Computed values

1. cubic Y12Ni6Cd in #204: DFT (r2SCAN) (remark: the magnetic order is undecided) net magnetization 0.10 μ_B/atom
2. tetragonal GdRuSn in #129: DFT (r2SCAN) net magnetization 0.00 μ_B/atom
3. rhombohedral TlPm2I2 in #166: rev-vdW-DF2 (remark: 4f moments left out) net magnetization 0.00 μ_B/atom
4. orthorhombic Cu2MgIn2S5 in #20: hybrid DFT (HSE06) net magnetization 0.00 μ_B/atom
5. SrPtIn4 in Cmcm: r2SCAN+rVV10 net magnetization 0.00 μ_B/atom
6. cubic Ag3TiSe4 in #215: DFT (r2SCAN) net magnetization 0.00 μ_B/atom
7. Ca2PdH4 in I4/mmm: HSEsol net magnetization 0.00 μ_B/atom
8. A15 V3Pt in #223: DFT (r2SCAN) net magnetization 0.00 μ_B/atom
9. monoclinic Y3C2 in #12: DFT (r2SCAN) net magnetization 0.20 μ_B/atom
10. Ti2C in Fd-3m: DFT (r2SCAN) net magnetization 0.00 μ_B/atom
11. rhombohedral Ca2IrB in #160: optB86b-vdW net magnetization 0.00 μ_B/atom
12. rhombohedral RbYO2 in #166: DFT (r2SCAN) net magnetization 0.00 μ_B/atom
13. hexagonal BaSi4O9 in #188: DFT (r2SCAN) net magnetization 0.00 μ_B/atom
14. Tm2FeCo2 in Immm: DFT (r2SCAN) (remark: 4f moments left out) net magnetization 0.00 μ_B/atom
15. tetragonal Fe6CoSi in #123: DFT (r2SCAN) net magnetization 2.12 μ_B/atom
16. EuIr2Si2 in I4/mmm: DFT (r2SCAN) (remark: the magnetic order is undecided) net magnetization 0.00 μ_B/atom